kesterite Cu2ZnGeS4 (I-4) by AM05 → m_e* 0.14 m0
orthorhombic Ca8BiPTe4Br2 (C222) by r²SCAN → formation energy per atom -1.78 eV per atom
orthorhombic SrRu2Ga5 intermetallic (Immm) by PBEsol → K_0 78 GPa
trigonal Li3LaSb2 (lithium lanthanum antimonide) (P-3m1) by PET-OMat-S (machine-learned potential) → cell volume per atom 23.2 Å³/atom
tetragonal MoPt4Ni4 intermetallic (I4/mmm) by AM05 (remark: doubtful: it includes the strain energy of another functional's geometry) → formation energy per atom -0.12 eV per atom
Zr2GeC MAX phase by PBEsol → lowest Γ-point phonon frequency excluding acoustic modes (imaginary reported as negative) 78.25 cm-1
BiVF6 (R-3), on the lattice of BiCrF6 by HSE06 → average nearest-neighbour interatomic distance 1.983 Å, average distance from the V site to its 6 nearest neighbors 1.942 Å
cubic Bi12HfO20 (bismuth hafnium oxide) (I23), +3.6% biaxial strain parallel to (001) by r²SCAN → mass density 8.745 g/cc, average nearest-neighbour interatomic distance 2.078 Å, smallest first-neighbour distance of bismuth 2.063 Å, longest Bi–X distance (X = first-shell neighbor) 2.281 Å, out-of-plane strain normal to (001) -1.448 %
triclinic C5H7N11O6 (P-1), external pressure of 0.5 GPa by DD-PBE0 → calculated band gap 4.34 eV
rhombohedral Ga7P2N4Sb (R3m) by PET-OMAD-S (machine-learned potential) (remark: without LO-TO splitting) → top zone-centre optical mode 613 cm-1
monoclinic CdAl4As2P2S (Pm), +0.75% biaxial strain parallel to (001) by PBEsol → calculated band gap 1.33 eV
tetragonal Lu2Ni4InSi3 (lutetium nickel indium silicide) (P-4m2) by PBEsol → cell volume per atom 15.1 Å³/atom
tetragonal VMoNi12In2 intermetallic (I4/mmm) by r²SCAN → cell volume per atom 11.9 Å³/atom
Mn2NiSn (P4/mmm) by MACE-MPA-0 (machine-learned potential) (remark: without LO-TO splitting) → top zone-centre optical mode 241 cm-1
trigonal CoNiRu intermetallic (P3m1) by SevenNet-0 (machine-learned potential) → single-crystal elastic constant C44 36.76 GPa, Poisson's ratio (Voigt–Reuss–Hill average) 0.394, aggregate compressional wave velocity V_P 5.108 km/s, v_t (polycrystal) 2.134 km/s, elastic Debye temperature θ_D 312.4 K
fcc Ar, external pressure of 6 GPa by rVV10 (remark: doubtful) → hole effective mass (harmonic mean over directions) 1.362 m0
monoclinic Ga2Al2N3P (Cm), uniaxial strain ∥ [001]: -2% by r²SCAN → lattice constant a 12.26 Å, cell length b 3.339 Å, cell parameter along the c axis 5.623 Å, mass density 4.306 g/cc, average nearest-neighbour interatomic distance 1.974 Å, smallest first-neighbour distance of nitrogen 1.919 Å
NiCu6Zn (P4/mmm), +1.5% biaxial strain in the (001) plane by HSE06 → DOS within ~0.2 eV of E_F 0.224 states/eV per atom
hexagonal CHI3 (P6_3), external pressure of 8 GPa by HSE06+D3 → calculated minimum vertical band gap 2.511 eV, hole effective mass (harmonic mean over directions) 0.450 m0
tetragonal V3PdCu intermetallic (I4mm) by vdW-DF2 → DOS within ~0.2 eV of E_F 0.907 states/eV per atom
Al3GaO4 (C2), -1% biaxial strain in the (001) plane by r²SCAN → hole effective mass (harmonic mean over directions) 1.101 m0, median of the optical transition energies 7.541 eV, ΔE vs. the undeformed cell 2.878 meV/atom, direction-averaged in-plane stress σ_ip (positive for tension) -3.381 GPa
rhombohedral MgY2HfO6 (magnesium yttrium hafnium oxide) (R3) by SevenNet-l3i5 (machine-learned potential) → K_0 128 GPa
NaRhSe2 (R-3m) by HSE06 → calculated minimum vertical band gap 1.820 eV
InGeP (R3m) by TPSS → DOS within ~0.2 eV of E_F 0.304 states/eV per atom, average Fermi velocity 7.931 10⁵ m/s
orthorhombic TaW3Ir2 intermetallic (Cmmm) by PBEsol (remark: doubtful: it relaxed to a cell whose proportions differ from the given one's by over 8%) → formation energy per atom -0.19 eV per atom
trigonal ScBiGa2O6 (scandium bismuth gallium oxide) (P-3) by MACE-MPA-0 (machine-learned potential) → K_0 155 GPa
tetragonal Sn3Si (tin silicide) (I-42d) by HSE06 (remark: doubtful: the k-mesh, or the interpolation on it, may be too coarse) → DOS within ~0.2 eV of E_F 0.395 states/eV per atom
rhombohedral W3Ru2 intermetallic (R-3m) by HSE06 (remark: doubtful: it includes the strain energy of another functional's geometry) → formation energy per atom 0.32 eV per atom
trigonal SbAl3N2P2 (P3m1) by PBEsol+D3(BJ) → DOS within ~0.2 eV of E_F 0.190 states/eV per atom
tetragonal Sc5Co4Si (scandium cobalt silicide) (P4/mmm) by SevenNet-l3i5 (machine-learned potential) → cell volume per atom 15.9 Å³/atom
tetragonal UAgP2 (uranium silver phosphide) (I4/mmm) by PET-OMat-S (machine-learned potential) → shear modulus (VRH average) 49.80 GPa, Hill Young's modulus E_H 128.2 GPa, single-crystal elastic constant C11 170.2 GPa, single-crystal elastic constant C12 78.72 GPa, single-crystal elastic constant C13 71.63 GPa, single-crystal elastic constant C33 131.3 GPa
rhombohedral Co2NiAl5 intermetallic (R-3m), external pressure of 3 GPa by PBEsol → (V − V_0)/V_0 -2.442 %